First-principles data

With PBEsol, we obtain for randomly placed Ta atoms on Ru sites in Ru (P63/mmc) (3.1 per 100 lattice sites) a d_min(Ta–Ta) of 2.78 angstrom, a d_min(Ta–Ru) of 2.58 angstrom and a d_min(Ru–Ru) of 2.58 angstrom.